Relaxed structures from a DFT study of SiClN(CH3)2 adsorbed on Co/Si-terminated CoSi2(110)

They can include metastable forms and reference structures, such as a clean host or a free molecule. Learned potentials proposed many of the starting structures, and made any amorphous part.

A slab (C2ClCo30H6NSi61), relaxed in rev-vdW-DF2 with the first 54 atoms held:
101
Lattice="11.3475 0 0 -3.7825 10.6985 0 0 0 25" pbc="T T F"
Co 0 0 6
Si 6.935 0.446 6
Si 9.456 1.337 6
Co 5.043 1.783 6
Si 0.63 2.229 6
Si 3.152 3.12 6
Co -1.261 3.566 6
Si 5.674 4.012 6
Si 8.195 4.904 6
Co 3.783 5.349 6
Si -0.63 5.795 6
Si 1.891 6.687 6
Co -2.522 7.132 6
Si 4.413 7.578 6
Si 6.935 8.47 6
Co 2.522 8.915 6
Si -1.891 9.361 6
Si 0.63 10.253 6
Si 1.261 0.446 7.891
Co 8.195 0.892 7.891
Si 3.783 1.337 7.891
Si 6.304 2.229 7.891
Co 1.891 2.675 7.891
Si 8.826 3.12 7.891
Si 0 4.012 7.891
Co 6.935 4.458 7.891
Si 2.522 4.904 7.891
Si 5.043 5.795 7.891
Co 0.63 6.241 7.891
Si 7.565 6.687 7.891
Si -1.261 7.578 7.891
Co 5.674 8.024 7.891
Si 1.261 8.47 7.891
Si 3.782 9.361 7.891
Co -0.63 9.807 7.891
Si 6.304 10.253 7.891
Co 0 0 9.783
Si 6.935 0.446 9.783
Si 9.456 1.337 9.783
Co 5.043 1.783 9.783
Si 0.63 2.229 9.783
Si 3.152 3.12 9.783
Co -1.261 3.566 9.783
Si 5.674 4.012 9.783
Si 8.195 4.904 9.783
Co 3.783 5.349 9.783
Si -0.63 5.795 9.783
Si 1.891 6.687 9.783
Co -2.522 7.132 9.783
Si 4.413 7.578 9.783
Si 6.935 8.47 9.783
Co 2.522 8.915 9.783
Si -1.891 9.361 9.783
Si 0.63 10.253 9.783
Co 1.9 2.696 11.623
Co 0.618 6.243 11.621
Co 5.673 8.03 11.614
Co -0.615 9.805 11.622
Si 1.274 0.455 11.695
Co 8.194 0.88 11.687
Si 3.789 1.341 11.687
Si 6.293 2.232 11.685
Si 8.821 3.125 11.689
Si -0.014 4.008 11.693
Co 6.916 4.468 11.661
Si 2.565 4.92 11.741
Si 4.998 5.792 11.735
Si 7.572 6.703 11.697
Si -1.279 7.583 11.697
Si 1.283 8.469 11.717
Si 3.774 9.35 11.691
Si 6.336 10.247 11.702
Si 6.867 0.402 13.514
Si 9.523 1.342 13.499
Co 5.033 1.786 13.546
Si 5.631 4.019 13.531
Si 8.205 4.91 13.531
Si 1.694 6.577 13.53
Si 4.533 7.642 13.507
Si 0.688 2.247 13.565
Si 3.114 3.117 13.551
Co 10.085 3.562 13.561
Si -0.649 5.8 13.56
Co 8.816 7.153 13.569
Si 6.911 8.467 13.572
Co 2.557 8.859 13.645
Si -1.806 9.379 13.561
Si 0.615 10.223 13.571
Co -3.742 10.69 13.568
Co 3.772 5.43 13.739
Si 2.67 7.547 15.449
N 3.57 5.971 15.785
H 1.766 4.856 16.032
H 5.493 6.867 16.029
H 3.261 4.017 16.536
C 2.737 4.984 16.528
C 4.847 6.133 16.53
H 5.373 5.167 16.554
Cl 1.872 8.089 17.309
H 2.578 5.319 17.566
H 4.648 6.462 17.565

A slab (C2ClCo30H6NSi61), relaxed in rev-vdW-DF2 with the first 54 atoms held:
101
Lattice="11.3475 0 0 -3.7825 10.6985 0 0 0 25" pbc="T T F"
Co 0 0 6
Si 6.935 0.446 6
Si 9.456 1.337 6
Co 5.043 1.783 6
Si 0.63 2.229 6
Si 3.152 3.12 6
Co -1.261 3.566 6
Si 5.674 4.012 6
Si 8.195 4.904 6
Co 3.783 5.349 6
Si -0.63 5.795 6
Si 1.891 6.687 6
Co -2.522 7.132 6
Si 4.413 7.578 6
Si 6.935 8.47 6
Co 2.522 8.915 6
Si -1.891 9.361 6
Si 0.63 10.253 6
Si 1.261 0.446 7.891
Co 8.195 0.892 7.891
Si 3.783 1.337 7.891
Si 6.304 2.229 7.891
Co 1.891 2.675 7.891
Si 8.826 3.12 7.891
Si 0 4.012 7.891
Co 6.935 4.458 7.891
Si 2.522 4.904 7.891
Si 5.043 5.795 7.891
Co 0.63 6.241 7.891
Si 7.565 6.687 7.891
Si -1.261 7.578 7.891
Co 5.674 8.024 7.891
Si 1.261 8.47 7.891
Si 3.782 9.361 7.891
Co -0.63 9.807 7.891
Si 6.304 10.253 7.891
Co 0 0 9.783
Si 6.935 0.446 9.783
Si 9.456 1.337 9.783
Co 5.043 1.783 9.783
Si 0.63 2.229 9.783
Si 3.152 3.12 9.783
Co -1.261 3.566 9.783
Si 5.674 4.012 9.783
Si 8.195 4.904 9.783
Co 3.783 5.349 9.783
Si -0.63 5.795 9.783
Si 1.891 6.687 9.783
Co -2.522 7.132 9.783
Si 4.413 7.578 9.783
Si 6.935 8.47 9.783
Co 2.522 8.915 9.783
Si -1.891 9.361 9.783
Si 0.63 10.253 9.783
Co 1.926 2.688 11.612
Co 0.574 6.262 11.613
Si 7.554 6.685 11.647
Co 5.699 8.046 11.638
Co -0.619 9.765 11.644
Si 1.292 0.449 11.684
Co 8.177 0.859 11.685
Si 3.783 1.313 11.684
Si 6.289 2.199 11.696
Si 8.835 3.076 11.656
Si 0.012 4.011 11.672
Si 2.476 4.933 11.664
Si 5.022 5.833 11.702
Si 1.294 8.448 11.706
Si 3.781 9.331 11.687
Si 6.329 10.297 11.659
Co 6.903 4.44 11.774
Si -1.329 7.566 11.752
Si 8.364 4.878 13.386
Si 6.962 8.605 13.445
Si 9.51 1.347 13.488
Co 5.013 1.75 13.544
Si 0.741 2.265 13.55
Co -1.208 3.541 13.522
Co 3.636 5.52 13.504
Co 0.059 0.043 13.556
Si 6.865 0.356 13.552
Si 3.131 3.194 13.566
Si 5.528 4.028 13.6
Si -0.635 5.824 13.601
Si 1.623 6.65 13.634
Co 2.625 8.74 13.589
Si -1.832 9.337 13.59
Si 0.67 10.153 13.561
Co 8.634 7.06 13.684
Si 4.694 7.604 13.7
Si 6.726 6.582 14.97
N 6.015 4.797 15.391
H 7.906 3.805 15.605
H 4.049 5.585 15.749
C 6.964 3.934 16.157
C 4.779 4.908 16.226
H 6.509 2.941 16.298
H 4.321 3.914 16.331
Cl 6.967 7.28 16.941
H 7.176 4.394 17.134
H 5.04 5.311 17.215

A slab (C2ClCo30H6NSi61), relaxed in rev-vdW-DF2 with the first 54 atoms held:
101
Lattice="11.3475 0 0 -3.7825 10.6985 0 0 0 25" pbc="T T F"
Co 0 0 6
Si 6.935 0.446 6
Si 9.456 1.337 6
Co 5.043 1.783 6
Si 0.63 2.229 6
Si 3.152 3.12 6
Co -1.261 3.566 6
Si 5.674 4.012 6
Si 8.195 4.904 6
Co 3.783 5.349 6
Si -0.63 5.795 6
Si 1.891 6.687 6
Co -2.522 7.132 6
Si 4.413 7.578 6
Si 6.935 8.47 6
Co 2.522 8.915 6
Si -1.891 9.361 6
Si 0.63 10.253 6
Si 1.261 0.446 7.891
Co 8.195 0.892 7.891
Si 3.783 1.337 7.891
Si 6.304 2.229 7.891
Co 1.891 2.675 7.891
Si 8.826 3.12 7.891
Si 0 4.012 7.891
Co 6.935 4.458 7.891
Si 2.522 4.904 7.891
Si 5.043 5.795 7.891
Co 0.63 6.241 7.891
Si 7.565 6.687 7.891
Si -1.261 7.578 7.891
Co 5.674 8.024 7.891
Si 1.261 8.47 7.891
Si 3.782 9.361 7.891
Co -0.63 9.807 7.891
Si 6.304 10.253 7.891
Co 0 0 9.783
Si 6.935 0.446 9.783
Si 9.456 1.337 9.783
Co 5.043 1.783 9.783
Si 0.63 2.229 9.783
Si 3.152 3.12 9.783
Co -1.261 3.566 9.783
Si 5.674 4.012 9.783
Si 8.195 4.904 9.783
Co 3.783 5.349 9.783
Si -0.63 5.795 9.783
Si 1.891 6.687 9.783
Co -2.522 7.132 9.783
Si 4.413 7.578 9.783
Si 6.935 8.47 9.783
Co 2.522 8.915 9.783
Si -1.891 9.361 9.783
Si 0.63 10.253 9.783
Co 8.196 0.896 11.62
Co 6.943 4.452 11.622
Co 0.622 6.232 11.642
Co 5.664 8.022 11.618
Si 1.261 0.418 11.67
Si 3.804 1.332 11.695
Si 6.305 2.23 11.703
Co 1.888 2.682 11.729
Si 8.838 3.117 11.71
Si -0.029 4.03 11.709
Si 2.531 4.932 11.705
Si 5.05 5.79 11.691
Si 7.57 6.688 11.683
Si -1.269 7.577 11.681
Si 1.283 8.456 11.704
Si 3.773 9.365 11.699
Co -0.615 9.808 11.658
Si 6.3 10.25 11.681
Si 0.512 2.145 13.433
Si 3.287 3.161 13.456
Si 8.177 4.892 13.533
Co 8.822 7.125 13.542
Si 6.907 8.425 13.539
Si -1.919 9.355 13.514
Si 0.66 10.261 13.523
Co 7.544 10.667 13.544
Si 6.998 0.443 13.57
Si 9.391 1.308 13.589
Co 5.083 1.784 13.573
Co -1.254 3.545 13.649
Si 5.741 4.053 13.584
Co 3.808 5.386 13.564
Si -0.584 5.872 13.602
Si 1.852 6.677 13.57
Si 4.471 7.612 13.551
Co 2.539 8.905 13.575
Si -0.583 4.165 15.619
H 8.047 4.288 16.271
Cl 1.357 3.798 16.354
H 8.157 5.99 16.809
N -1.385 4.87 16.957
C 8.506 4.959 17.009
H 8.156 4.662 18.012
C -0.749 5.608 18.043
H 0.341 5.554 17.972
H -1.053 6.67 18.004
H -1.061 5.197 19.019

A slab (C2ClCo30H6NSi61), relaxed in rev-vdW-DF2 with the first 54 atoms held:
101
Lattice="11.3475 0 0 -3.7825 10.6985 0 0 0 25" pbc="T T F"
Co 0 0 6
Si 6.935 0.446 6
Si 9.456 1.337 6
Co 5.043 1.783 6
Si 0.63 2.229 6
Si 3.152 3.12 6
Co -1.261 3.566 6
Si 5.674 4.012 6
Si 8.195 4.904 6
Co 3.783 5.349 6
Si -0.63 5.795 6
Si 1.891 6.687 6
Co -2.522 7.132 6
Si 4.413 7.578 6
Si 6.935 8.47 6
Co 2.522 8.915 6
Si -1.891 9.361 6
Si 0.63 10.253 6
Si 1.261 0.446 7.891
Co 8.195 0.892 7.891
Si 3.783 1.337 7.891
Si 6.304 2.229 7.891
Co 1.891 2.675 7.891
Si 8.826 3.12 7.891
Si 0 4.012 7.891
Co 6.935 4.458 7.891
Si 2.522 4.904 7.891
Si 5.043 5.795 7.891
Co 0.63 6.241 7.891
Si 7.565 6.687 7.891
Si -1.261 7.578 7.891
Co 5.674 8.024 7.891
Si 1.261 8.47 7.891
Si 3.782 9.361 7.891
Co -0.63 9.807 7.891
Si 6.304 10.253 7.891
Co 0 0 9.783
Si 6.935 0.446 9.783
Si 9.456 1.337 9.783
Co 5.043 1.783 9.783
Si 0.63 2.229 9.783
Si 3.152 3.12 9.783
Co -1.261 3.566 9.783
Si 5.674 4.012 9.783
Si 8.195 4.904 9.783
Co 3.783 5.349 9.783
Si -0.63 5.795 9.783
Si 1.891 6.687 9.783
Co -2.522 7.132 9.783
Si 4.413 7.578 9.783
Si 6.935 8.47 9.783
Co 2.522 8.915 9.783
Si -1.891 9.361 9.783
Si 0.63 10.253 9.783
Co 8.221 0.869 11.619
Si 6.361 2.211 11.613
Si 5.119 5.771 11.6
Co 0.596 6.253 11.597
Co -0.624 9.819 11.622
Si 1.288 0.475 11.679
Si 3.791 1.328 11.669
Si 8.844 3.109 11.693
Si -0.023 4.04 11.699
Co 6.945 4.46 11.695
Si 2.503 4.998 11.691
Si 7.586 6.719 11.712
Si -1.277 7.598 11.698
Co 5.626 7.988 11.69
Si 1.259 8.486 11.677
Si 3.785 9.37 11.657
Si 6.339 10.239 11.713
Co 1.958 2.757 11.808
Co 5.118 1.811 13.447
Co 3.747 6.074 13.413
Si 9.411 1.323 13.55
Si 0.527 2.221 13.453
Si 3.361 3.376 13.496
Si 8.246 4.97 13.522
Co 2.617 8.832 13.542
Si 0.727 10.247 13.526
Co 0.056 0.029 13.562
Si 6.975 0.406 13.564
Co 10.062 3.575 13.572
Si -0.612 5.822 13.587
Si 1.62 6.762 13.576
Co -2.49 7.185 13.571
Si 6.98 8.503 13.576
Si -1.805 9.433 13.56
Si 5.899 3.948 13.662
Si 4.711 8.032 13.903
Si 4.529 5.115 15.181
N 3.3 3.662 15.463
H 1.595 4.939 15.54
H 4.772 2.151 15.799
H 1.317 3.27 16.116
C 2.034 4.104 16.101
H 3.086 1.669 16.178
C 3.815 2.492 16.227
H 2.24 4.428 17.134
Cl 5.022 5.671 17.129
H 3.977 2.787 17.275

A slab (C2ClCo30H6NSi61), relaxed in rev-vdW-DF2 with the first 54 atoms held:
101
Lattice="11.3475 0 0 -3.7825 10.6985 0 0 0 25" pbc="T T F"
Co 0 0 6
Si 6.935 0.446 6
Si 9.456 1.337 6
Co 5.043 1.783 6
Si 0.63 2.229 6
Si 3.152 3.12 6
Co -1.261 3.566 6
Si 5.674 4.012 6
Si 8.195 4.904 6
Co 3.783 5.349 6
Si -0.63 5.795 6
Si 1.891 6.687 6
Co -2.522 7.132 6
Si 4.413 7.578 6
Si 6.935 8.47 6
Co 2.522 8.915 6
Si -1.891 9.361 6
Si 0.63 10.253 6
Si 1.261 0.446 7.891
Co 8.195 0.892 7.891
Si 3.783 1.337 7.891
Si 6.304 2.229 7.891
Co 1.891 2.675 7.891
Si 8.826 3.12 7.891
Si 0 4.012 7.891
Co 6.935 4.458 7.891
Si 2.522 4.904 7.891
Si 5.043 5.795 7.891
Co 0.63 6.241 7.891
Si 7.565 6.687 7.891
Si -1.261 7.578 7.891
Co 5.674 8.024 7.891
Si 1.261 8.47 7.891
Si 3.782 9.361 7.891
Co -0.63 9.807 7.891
Si 6.304 10.253 7.891
Co 0 0 9.783
Si 6.935 0.446 9.783
Si 9.456 1.337 9.783
Co 5.043 1.783 9.783
Si 0.63 2.229 9.783
Si 3.152 3.12 9.783
Co -1.261 3.566 9.783
Si 5.674 4.012 9.783
Si 8.195 4.904 9.783
Co 3.783 5.349 9.783
Si -0.63 5.795 9.783
Si 1.891 6.687 9.783
Co -2.522 7.132 9.783
Si 4.413 7.578 9.783
Si 6.935 8.47 9.783
Co 2.522 8.915 9.783
Si -1.891 9.361 9.783
Si 0.63 10.253 9.783
Co 1.892 2.669 11.636
Co -0.633 9.808 11.62
Si 1.244 0.435 11.722
Co 8.227 0.875 11.666
Si 3.796 1.332 11.7
Si 6.305 2.214 11.683
Si 8.821 3.125 11.666
Si -0.013 3.999 11.684
Co 6.924 4.456 11.653
Si 2.529 4.901 11.69
Si 5.03 5.804 11.682
Co 0.624 6.234 11.654
Si 7.564 6.68 11.666
Si -1.28 7.579 11.689
Co 5.682 8.051 11.664
Si 1.256 8.472 11.688
Si 3.754 9.354 11.691
Si 6.384 10.275 11.768
Si 6.919 0.427 13.492
Si 0.653 2.258 13.518
Si 3.15 3.116 13.532
Co 10.065 3.521 13.548
Si 5.658 4.002 13.513
Si 8.202 4.904 13.547
Si -0.705 5.769 13.493
Si 1.87 6.676 13.532
Si 4.385 7.585 13.494
Si -1.823 9.355 13.536
Si 9.35 1.306 13.636
Co 5.047 1.765 13.567
Co 3.776 5.357 13.57
Co 8.777 7.153 13.551
Si 6.828 8.416 13.633
Co 2.483 8.903 13.57
Si 0.58 10.224 13.574
Co 0.145 0.038 13.735
Si 5.821 10.078 15.134
N 7.381 10.617 15.861
H 10.549 1.943 16.116
H 8.143 8.643 16.116
C -0.192 1.182 16.626
C -3.194 9.616 16.626
H 0.837 1.561 16.724
H -2.149 9.95 16.722
Cl 4.567 9.651 16.788
H 10.735 1.011 17.632
H 7.717 9.493 17.632
